Crystal	Symmetry	Case	Method	Remark	Result
greigite (iron(II,III) sulfide)	Fd3̄m, #227	-	r2SCAN meta-GGA	-	calculated E_gap 0.00 eV
PaRe	Cmcm	-	r2SCAN meta-GGA	-	bulk modulus 159 GPa
CrWCl₆	R3, #146	-	r2SCAN+U	the magnetic order is undecided	magnetization M 0.75 μB per atom
VOCl (vanadium(III) oxide chloride)	Pmmn, #59	-	r2SCAN+U	-	shear modulus 22 GPa; modulus of elasticity in tension 53 GPa
CaPb3Se4	Pm-3m	compare: mixture	DFT-LDA	-	band gap calculated within the local density approximation 0.09 eV
LiOsO₃ (lithium osmate)	R3̄, #148	-	r2SCAN meta-GGA	-	formation energy per atom -1.42 eV/atom
RbAlSiO₄	P6₃, #173	-	r2SCAN+rVV10	-	bulk modulus 69 GPa
NaYbW₂O₈	I4̄, #82	-	HSE06 hybrid DFT	-	calculated min. direct gap 4.27 eV